According to DFT-r2SCAN, an isolated Al impurity in Cu3Au-type TiPt3 (remark: it replaces Ti; with a chemical potential of -3.2 eV for the replaced atom) has a solution energy E_sol (elemental solute reference) of -2.88 eV.
At the DFT-r2SCAN level, an isolated Mn impurity in L12 Fe3Ga (remark: it replaces Fe; with a chemical potential of -0.14 eV for the replaced atom) shows a solution energy E_sol (elemental solute reference) of -0.01 eV.
At the r2SCAN+rVV10 level, an isolated Ca impurity in rhombohedral Sb (R-3m) (remark: it replaces Sb) shows a solution energy E_sol (elemental solute reference) of -1.16 eV, a ΔH_soln (at solute saturation) of 1.03 eV and a misfit volume ΔV of -1.9 Å³ per solute atom.
According to DFT-r2SCAN, a dilute Bi solute in CrNiSi (Pnma) (remark: it replaces Si; with a chemical potential of -0.9 eV for the replaced atom) has a solution energy E_sol (elemental solute reference) of 2.15 eV.
At the DFT-r2SCAN level, a dilute Ru solute in L10 MnIr (P4/mmm) (remark: it replaces Ir; with a chemical potential of -0.66 eV for the replaced atom) shows a solution energy E_sol (elemental solute reference) of -0.06 eV.
At the DFT-r2SCAN level, a dilute O solute on C's site in W2C (P-31m) (remark: with a chemical potential of -0.35 eV for the replaced atom) shows a solution energy E_sol (elemental solute reference) of -0.66 eV.
According to DFT-r2SCAN, a dilute Si solute in L12 NiPt3 (Pm-3m) (remark: it replaces Pt; with a chemical potential of -0.03 eV for the replaced atom) has a solution energy E_sol (elemental solute reference) of -1.43 eV.
At the DFT-r2SCAN level, a dilute Sn solute in TiRu3O8 (Immm) (remark: it replaces Ru; with a chemical potential of -1.38 eV for the replaced atom) shows a solution energy E_sol (elemental solute reference) of -3.05 eV.
At the DFT-r2SCAN level, an isolated P impurity in tetragonal Mo5Si3 (remark: it replaces Si; with a chemical potential of -0.75 eV for the replaced atom) shows a solution energy E_sol (elemental solute reference) of -0.71 eV.
According to DFT-r2SCAN, a dilute Al solute in TiVMn2 (P4/mmm) (remark: it replaces V; with a chemical potential of -0.41 eV for the replaced atom) has a solution energy E_sol (elemental solute reference) of -0.84 eV.
At the DFT-r2SCAN level, an isolated Ni impurity in filled β-manganese Mo3Co2N (remark: it replaces Co; with a chemical potential of 0.0 eV for the replaced atom) shows a solution energy E_sol (elemental solute reference) of -0.38 eV.
At the DFT-r2SCAN level, an isolated As impurity in hexagonal NbCrGe (P-62m) (remark: it replaces Ge; with a chemical potential of -0.04 eV for the replaced atom) shows a solution energy E_sol (elemental solute reference) of -0.52 eV.